DFT results

Within DFT (PBEsol), the (100) surface plane of YAu2Al2 intermetallic in I4/mmm, #139 (8.2 Å film) is found to have a surface energy per unit area of 1.43 J/m2.
The (11-20) surface of La2Ni2GeSi in P-6m2 (6.1 Å film) was studied in BEEF-vdW (remark: doubtful: it includes the strain energy of another functional's geometry), where its surface energy per unit area equals 1.32 J/m2.
Within vdW-DF-cx, the (10-10) surface plane of yttrium palladium arsenide Y2PdAs2 in P6_3mc, #186 (14.7 Å film) (remark: doubtful: it includes the strain energy of another functional's geometry) is found to have a surface energy per unit area of 1.77 J/m2.
The (100) surface plane of Cu2SiSSe2 in Cmc2_1, #36 (11.4 Å film) was studied in DFT-LDA (remark: doubtful: it includes the strain energy of another functional's geometry), where its surface energy per unit area equals 0.32 J/m2.